[r2SCAN] LiNbO3 (Pm), N substituting for O (2-fold site), 1 in 18: total magnetization of the cell = 1 Bohr magnetons, largest local spin magnetic moment μ_spin = 0.542 Bohr magnetons
[MS0] VHfBr6 (P-31m), Hf(i)^{0}, 24-atom cell: total magnetization of the cell = 9.002 Bohr magnetons, largest local spin magnetic moment μ_spin = 2.479 Bohr magnetons
[AM05] NaLiTe (Pnma), P substituting for Te, 1 in 8: total magnetization of the cell = 0.941 Bohr magnetons, largest local spin magnetic moment μ_spin = 0.224 Bohr magnetons
[r2SCAN] RhKCs2Cl6 (Fm-3m), V(Cl)^{0}, 40-atom cell: total magnetization of the cell = 1 Bohr magnetons, largest local spin magnetic moment μ_spin = 0.729 Bohr magnetons
[r2SCAN] AlK2H5 (P4/mmm), Sn(Al), 1 in 4 (remark: doubtful: the moment doesn't fit the electron count, so bands are partly filled on this k-mesh): total magnetization of the cell = 0.556 Bohr magnetons, largest local spin magnetic moment μ_spin = 0.058 Bohr magnetons
[r2SCAN+rVV10] AlZn2AgO4 (I-42m), Pb(Al), 1 in 4 (remark: doubtful: the moment doesn't fit the electron count, so bands are partly filled on this k-mesh): total magnetization of the cell = 0.778 Bohr magnetons, largest local spin magnetic moment μ_spin = 0.111 Bohr magnetons
[r2SCAN] MgGe2O5 (C2/c), Al substituting for Ge (4-fold site), 1 in 8: total magnetization of the cell = 1 Bohr magnetons, largest local spin magnetic moment μ_spin = 0.150 Bohr magnetons
[r2SCAN+rVV10] AlAgMg2Te4 (I-42m), Sb(Te), 1 in 20: total magnetization of the cell = 1 Bohr magnetons, largest local spin magnetic moment μ_spin = 0.260 Bohr magnetons
[vdW-DF-cx] NiAs-type magnesium telluride (P63/mmc), Ge(Te), 6.25% Ge: total magnetization of the cell = 2 Bohr magnetons, largest local spin magnetic moment μ_spin = 0.856 Bohr magnetons
[HSE06+D3(BJ)] V4MoSSe9 (R3m), Vac(Se)^{0} (site 3 of 9), 45-atom cell: total magnetization of the cell = 14.01 Bohr magnetons, largest local spin magnetic moment μ_spin = 1.887 Bohr magnetons
[LDA] sphalerite (zinc(II) sulfide), Ni(Zn), 1 in 16: total magnetization of the cell = 2 Bohr magnetons, largest local spin magnetic moment μ_spin = 1.205 Bohr magnetons
[HSE06] cubic monocalcium silicate perovskite, Co(Ca), 1 in 7: total magnetization of the cell = 3 Bohr magnetons, largest local spin magnetic moment μ_spin = 2.816 Bohr magnetons